At the r²SCAN level, the (001) surface of V6O13 (space group Fmmm) shows a surface energy of 0.3 J/m2.